DFT results

monoclinic hafnium oxide, rhodium on the hafnium site, N↑ − N↓ equivalent to 1 μB at q = -2 and 0 μB at q = -3, higher-lying local minimum at q = -2 by DD-r²SCAN + one-dimensional multiphonon theory with HSE06 coupling (remark: depends on where the coupling is taken; such values missed their lab check badly, and real capture can be far faster) => direct nonradiative multiphonon electron capture cross section at T = 300 K, initial charge state -2 4.2e-24 cm²